Calculated properties

We ran r2SCAN on r2SCAN+rVV10 geometries on an N atom (bonded to 2 C and W; accepting an H bond from O) of intact adsorbed W(NtBu)2(NMe2)2 on amorphous Al2O3 with 7.2 OH per nm² (coverage 0.45 per nm²) (remark: one small patch, and a learned potential made the glass; the surface is metastable, as it has a lower form; at best metastable, as a reacted form is lower) and found that its net Bader charge of the nitrogen atom in the ground state is -1.23 e, its final-state Bader charge of N, including the core-hole charge is -1.17 e and its Bader electrons gained by the adsorbate upon core-hole creation (overestimates the charge transfer) is 0.11.

We ran r2SCAN on r2SCAN+rVV10 geometries on an N atom (in C6H17HfN3; bonded to 2 C and Hf, and to Hf of the surface; N-C 1.38 to 1.47 Å, N-Hf 2.25 Å, N-surface Hf 2.39 Å) of the adsorbed product of the step O-Hf(NMe2)3* + O → O-Hf(NMe2)2(NMeCH2)* + OH (earlier: Hf(NMe2)4 binds at O-H and loses NMe2 as HNMe2) on hydroxylated (-111) face of monoclinic-phase HfO<sub>2</sub> bearing 2.3 terminal and 2.3 bridging OH groups per square nanometer (adsorption density 0.76 nm⁻²) (remark: the product may have lower forms) and found that its net Bader charge of the nitrogen atom in the ground state is -1.36 e, its final-state Bader charge of N, including the core-hole charge is -1.25 e, its N local magnetic moment (spin part, ground state) is 0.12 μ_B, its spin magnetic moment localised on the nitrogen site with the core-level vacancy present is 0.07 μ_B and its Bader electrons gained by the adsorbate upon core-hole creation (overestimates the charge transfer) is 0.23.